Calculated properties

With HSE06 (relaxed in HSE06), we obtain for the N₂ interstitial in amorphous In-Zn oxide with a cation ratio of In:Zn = 1:3 (site next to a void, relaxing at q = 0 to an N₂ molecule with one N–Zn bond of 2.27 Å and no metal bond on the other N, Fermi level at the CBM, referenced to gas-phase N₂) (remark: a learned potential made the glass; not checked against measurements; without dispersion; one site in one model) a charged-state formation energy (q = 0) of 1.66 eV.
Calculations on CH₃O on F-precovered Ir(111) (11.6 F/nm²) (simulation cell of 1.03 nm² in the surface plane) with RPBE//rev-vdW-DF2 (remark: the same calculation in rev-vdW-DF2 missed its lab check on clean surfaces) yield a formation energy taking CH₄(g), H₂O(g) and H₂(g) as reference states of 1.35 eV and an adsorption energy difference from the bare surface (positive if weaker) of -0.63 eV.
Calculations on F on O's site in amorphous Ga-Zn oxide (Ga:Zn = 1:5) (mean over sites, Fermi level at the conduction band minimum, against ½F2 and ½O2) with HSE06 (relaxed in HSE06) (remark: a learned potential made the glass; not checked against measurements; some of its traps are shallow in r2SCAN, and may ionise in a larger cell) yield a charged-state formation energy (q = -1) of 0.21 eV.
Calculations on interstitial F in amorphous In-Zn oxide (In:Zn = 2:1) (at a site where it rests at charge -1 as a fluoride ion, with F bonded to Zn at 2.01 Å, In at 2.24 Å, Fermi level at the conduction band minimum, against ½F2) with DD-PBE0 (remark: a learned potential made the glass; not checked against measurements; one site in one model) yield a charged-state formation energy (q = -1) of -3.67 eV.
Calculations on CH3C(CH2)NCH adsorbed on Si-terminated CoSi2(111) with RPBE//rev-vdW-DF2 (remark: the same calculation in rev-vdW-DF2 missed its lab check) yield a formation energy taking CH₄(g), NH₃(g) and H₂(g) as reference states of 5.70 eV.
With rev-vdW-DF2, we obtain for SiOH/Ru(101̄1) (remark: this method missed its lab check) a formation energy taking H₂O(g), SiH₄(g) and H₂(g) as reference states of -3.28 eV.
Calculations on Mo(N(CH3)2)3 adsorbed on Si-terminated hexagonal MoSi2(10-11) with RPBE//rev-vdW-DF2 (remark: the same calculation in rev-vdW-DF2 missed its lab check) yield a ΔE_form (ref. Mo(s), CH₄(g), NH₃(g), H₂(g)) of 7.71 eV.
Calculations on interstitial O near the a-Al₂O₃/a-InGaZnO₄ interface (2.3 Å into the amorphous Al2O3 from interface 1, bonded to 1 Al + 1 In + 1 O at charge +1, bonded to 2 Al + 1 In at charge -2, Fermi level at the VBM of amorphous InGaZnO4, against O2 molecules) with r2SCAN (remark: one site in one model; includes a wider rearrangement of the stack; not converged with the cell's size; not checked against measurements) yield a ΔH_f (q = 0) of 0.79 eV and a ΔH_f (q = -2) of 2.23 eV.
With rev-vdW-DF2, we obtain for SiH₃/W(110) (remark: this method missed its lab check) an E_f (vs. SiH₄(g), H₂(g)) of -2.32 eV.
Calculations on substitutional Cl on the O site in amorphous In-Zn-O (In:Zn = 1:2) (at an O site originally bonded to Zn at 2.02 Å, In at 2.09 Å, In at 2.13 Å, Zn at 2.22 Å, Fermi level at the conduction band minimum, against ½Cl2 and ½O2) with HISS (remark: a learned potential made the glass; not checked against measurements; one site in one model; may include the glass's own relaxation) yield a charged-state formation energy (q = +1) of 1.95 eV.
With rev-vdW-DF2, we obtain for Si(CH3)2(CHCH2) adsorbed on Cu(111) (remark: this method missed its lab check) a formation energy taking CH₄(g), SiH₄(g) and H₂(g) as reference states of 2.07 eV.
With DD-PBE0, we obtain for the N₂ interstitial in amorphous In-Zn oxide with a cation ratio of In:Zn = 1:1 (site next to a void, relaxing at q = 0 to an N₂ molecule with one N–Zn bond of 2.22 Å and no metal bond on the other N, Fermi level at the CBM, referenced to gas-phase N₂) (remark: a learned potential made the glass; not checked against measurements; without dispersion; one site in one model) a charged-state formation energy (q = 0) of 1.74 eV.
Calculations on SiF adsorbed on Co/Si-terminated CoSi(100) with RPBE//rev-vdW-DF2 (remark: the same calculation in rev-vdW-DF2 missed its lab check) yield a formation energy taking HF(g), SiH₄(g) and H₂(g) as reference states of -1.05 eV.
With r2SCAN, we obtain for a Si vacancy near the interface of HfO2/SiO2 on Si0.75Ge0.25(001) strained to Si (1.7 Å into the Si0.75Ge0.25 from interface 1, the upper (001) face of Si0.75Ge0.25 against SiO2, at a site bonded to 1 Ge + 3 Si, Fermi level at the VBM of Si0.75Ge0.25, against Si) (remark: one site in one model; a nearby site is lower; a lower state of another sort isn't counted; includes a wider rearrangement of the stack; not converged with the cell's size; not checked against measurements) a ΔH_f (q = -2) of 3.96 eV.
With DD-PBE0, we obtain for O_i defect in amorphous In-Ga-Zn oxide, cation ratio In:Ga:Zn = 5:1:6 (at a site where it rests at charge 0 as a peroxide ion, with O bonded to Ga at 1.88 Å, In at 2.37 Å, and O bonded to Zn at 2.01 Å, Zn at 2.12 Å, In at 2.36 Å, Fermi level at the conduction band minimum, against ½O2) (remark: a learned potential made the glass; not checked against measurements, and a related check on crystals missed; one site in one model) a charged-state formation energy (q = 0) of 1.40 eV.
With HSE06, we obtain for interstitial chlorine in amorphous gallium zinc oxide (Ga:Zn = 1:2) (at a site where it rests at charge -1 as a chloride ion, with Cl bonded to Zn at 2.27 Å, Fermi level at the conduction band minimum, against ½Cl2) (remark: a learned potential made the glass; not checked against measurements; one site in one model) a charged-state formation energy (q = -1) of -1.82 eV.
Calculations on CH₂N adsorbed on the Hf/N-terminated HfN(100) surface with rev-vdW-DF2 (remark: this method missed its lab check; the program warned about an electronic state) yield a formation energy taking CH₄(g), NH₃(g) and H₂(g) as reference states of 1.14 eV.
Calculations on SiH2OC(CH3)(CHC(CH3)(O)) adsorbed on Mo(110) with rev-vdW-DF2 (remark: this method missed its lab check) yield a formation energy w.r.t. CH₄(g) + H₂O(g) + SiH₄(g) + H₂(g) of 1.03 eV.
With RPBE//rev-vdW-DF2, we obtain for Hf(cyclo[CCHCHCHCH]) adsorbed on Si-terminated HfSi(210) (axes b < c < a) (remark: the same calculation in rev-vdW-DF2 missed its lab check) a formation energy E_f with respect to solid hafnium and gaseous CH₄ and H₂ of 6.56 eV.
With RPBE//rev-vdW-DF2, we obtain for adsorbed cyclo[CH(SiH₂)CHCHCHCH] on the Ni-terminated δ-Ni₂Si(100) surface (axes b < a < c) (remark: the same calculation in rev-vdW-DF2 missed its lab check) a formation energy taking SiH₄(g), CH₄(g) and H₂(g) as reference states of 5.16 eV.
Calculations on Ti(CH3NCH2)(N(CH3)2)3 adsorbed on Si-terminated C54-TiSi2(111) with RPBE//rev-vdW-DF2 (remark: the same calculation in rev-vdW-DF2 missed its lab check) yield a ΔE_form (ref. Ti(s), CH₄(g), NH₃(g), H₂(g)) of 8.70 eV.
Calculations on interstitial H near the interface of Si₃N₄ on the polar faces of Al₀.₂₅Ga₀.₇₅N (1.7 Å into the amorphous Si3N4 from interface 1, the metal face, (0001), of Al0.25Ga0.75N against Si3N4, bonded to 1 N at charge +1, bonded to 1 Ga at charge -1, Fermi level at the VBM of Al0.25Ga0.75N, against H2 molecules) with HISS (remark: one site in one model; the defect moves or rebonds away from this site; not checked against measurements) yield a ΔH_f (q = +1) of -3.22 eV.
With optB88-vdW//rev-vdW-DF2, we obtain for CH₃C(C)NH₂/Rh(111) (remark: the same calculation in rev-vdW-DF2 missed its lab check) a formation energy taking CH₄(g), NH₃(g) and H₂(g) as reference states of 2.06 eV.
With HISS, we obtain for interstitial H at the interface between SiO₂ and Si₀.₇₅Ge₀.₂₅(001) strained to the Si lattice (6.8 Å into the Si0.75Ge0.25 from interface 2, bonded to 1 Ge + 1 Si at charge +1, bonded to 1 Si at charge -1, Fermi level at the VBM of Si0.75Ge0.25, against H2 molecules) (remark: one site in one model; not checked against measurements) a ΔH_f (q = +1) of 0.98 eV and a ΔH_f (q = 0) of 1.88 eV.